Calculated properties

| crystal | space group | case | method | remark | result |
|---|---|---|---|---|---|
| 4H-SiC | P63mc | N on C's site next to O on C's site, 4H polytype, charge 0, spin 1/2, on the hexagonal site of C and the quasi-cubic site of C, about Cs symmetry, nucleus: Si with 4 C at 1.87 to 1.90 Å, 3.1 Å from the atom with the most spin, mean of 2 alike | r2SCAN on HSE06 geometries | this charge is never the stable one | N↑ − N↓ in the atom's Voronoi cell 0.010 electrons |
| monoclinic hafnia | P2₁/c, no. 14 | gold-on-hafnium substitution (Au_Hf), charge -2, spin 1/2, about C1 symmetry, nucleus: Hf with 7 O at 1.99 to 2.27 Å, 3.66 Å from the atom with the most spin | r2SCAN on HSE06 geometries | - | N↑ − N↓ in the atom's Voronoi cell 0.007 electrons |
| diamond cubic Si | Fd-3m | Al on Si's site next to interstitial Cr, charge +1, spin 2, about Cs symmetry, nucleus: Si with 3 Si at 2.35 to 2.37 Å, 1 Al at 2.55 Å and 1 Cr at 2.65 Å, 2.65 Å from the atom with the most spin, mean of 2 alike | HSE06 | - | N↑ − N↓ in the atom's Voronoi cell -0.011 electrons; s contribution to the site's PAW-sphere spin magnetisation -0.004 electrons; local p-channel spin population (PAW-sphere projection) -0.015 electrons; Nd↑ − Nd↓ in the atom's PAW sphere 0.001 electrons |
| β-Si3N4 | P63/m | Ta on Si's site, charge 0, spin 1/2, about Cs symmetry, nucleus: Si with 4 N at 1.69 to 1.77 Å, 2.97 Å from the atom with the most spin | r2SCAN on HSE06 geometries | - | N↑ − N↓ in the atom's Voronoi cell 0.012 electrons |
| A-type lanthana | - | aluminum-on-lanthanum substitution (Al_La), charge -1, spin 1/2, about Cs symmetry, nucleus: La with 7 O at 2.37 to 2.83 Å, 3.9 Å from the atom with the most spin | DD-PBE0 on HSE06 geometries | the cell is far too small for this state | N↑ − N↓ in the atom's Voronoi cell 0.054 electrons |
| bixbyite In2O3 | Ia-3 | Mg on In's site, charge 0, spin 1/2, on the In site with 6 O at a mean 2.19 Å, about C2 symmetry, nucleus: Mg with 6 O at 2.09 to 2.17 Å, part of the defect, 2.09 Å from the atom with the most spin | HSE06 | a lower, rearranged state exists | N↑ − N↓ in the atom's Voronoi cell -0.009 electrons; s contribution to the site's PAW-sphere spin magnetisation -0.002 electrons; local p-channel spin population (PAW-sphere projection) -0.002 electrons |
| rutile tin dioxide | - | gallium-on-tin substitution (Ga_Sn), charge 0, spin 1/2, about C2v symmetry, nucleus: Sn with 6 O at 2.05 to 2.09 Å, 4.75 Å from the atom with the most spin | HSE06 | - | N↑ − N↓ in the atom's Voronoi cell -0.001 electrons |
| low quartz (silica) | - | fluorine-aluminum pair (F_O–Al_Si), charge +1, spin 1/2, about C1 symmetry, nucleus: Si with 4 O at 1.60 to 1.63 Å, 3.65 Å from the atom with the most spin | r2SCAN on HSE06 geometries | HSE06, which gave the structure, may spread the hole too far | N↑ − N↓ in the atom's Voronoi cell -0.006 electrons |
| sapphire (aluminum oxide) | - | oxygen divacancy (V_O–V_O), charge -1, spin 1/2, about Ci symmetry, nucleus: Al with 5 O at 1.88 to 1.98 Å, 2.86 Å from the atom with the most spin, mean of 2 alike | r2SCAN on HSE06 geometries | - | N↑ − N↓ in the atom's Voronoi cell 0.021 electrons |
| cubic gallium arsenide | - | gallium–arsenic divacancy (V_Ga–V_As), charge +1, spin 1/2, about Cs symmetry, nucleus: Ga with 4 As at 2.44 to 2.50 Å, 5.91 Å from the atom with the most spin, mean of 2 alike | HSE06 | sensitive to the k-mesh | N↑ − N↓ in the atom's Voronoi cell 0.021 electrons; s contribution to the site's PAW-sphere spin magnetisation 0.003 electrons; local p-channel spin population (PAW-sphere projection) 0.015 electrons; Nd↑ − Nd↓ in the atom's PAW sphere 0.002 electrons |
| Si₂N₂O (disilicon dinitride oxide) | Cmc2₁, no. 36 | hydrogen-oxygen pair (Hᵢ–O_N), charge -1, spin 1/2, about C1 symmetry, nucleus: Si with 1 O at 1.63 Å and 3 N at 1.73 Å, 4.99 Å from the atom with the most spin | HSE06 | this charge is never the stable one | N↑ − N↓ in the atom's Voronoi cell 0.009 electrons; s contribution to the site's PAW-sphere spin magnetisation 0.003 electrons; local p-channel spin population (PAW-sphere projection) 0.003 electrons; Nd↑ − Nd↓ in the atom's PAW sphere 0.001 electrons |
| zinc-blende GaP | F-43m | vacancy of Ga next to a vacancy of P, charge +1, spin 1/2, about Cs symmetry, nucleus: P with 3 Ga at 2.31 to 2.34 Å, 3.6 Å from the atom with the most spin, mean of 2 alike | r2SCAN on HSE06 geometries | - | N↑ − N↓ in the atom's Voronoi cell 0.064 electrons |
| rutile TiO2 | P42/mnm | F on O's site, charge 0, spin 1/2, about Cs symmetry, nucleus: Ti with 6 O at 1.92 to 2.00 Å, 3.5 Å from the atom with the most spin | PBEsol on HSE06 geometries | - | N↑ − N↓ in the atom's Voronoi cell 0.032 electrons |
| zinc-blende SiGe | F-43m | interstitial Fe, an ordered alloy, charge +1, spin 3/2, about C3v symmetry, nucleus: Si with 4 Ge at 2.40 Å, 4.58 Å from the atom with the most spin, mean of 6 alike | PBEsol on HSE06 geometries | - | N↑ − N↓ in the atom's Voronoi cell 0.008 electrons |
| hafnon (hafnium silicate) | - | nitrogen-on-oxygen substitution (N_O), charge +2, spin 1/2, about C1 symmetry, nucleus: Si with 4 O at 1.60 to 1.77 Å, 2.57 Å from the atom with the most spin | r2SCAN on HSE06 geometries | a lower, rearranged state exists | N↑ − N↓ in the atom's Voronoi cell 0.011 electrons |
| zircon-type ZrSiO₄ | - | oxygen monovacancy (V_O), charge -1, spin 1/2, about Cs symmetry, nucleus: O with 1 Si at 1.61 Å and 2 Zr at 2.20 to 2.21 Å, 2.21 Å from the atom with the most spin, mean of 2 alike | r2SCAN on HSE06 geometries | - | N↑ − N↓ in the atom's Voronoi cell 0.037 electrons |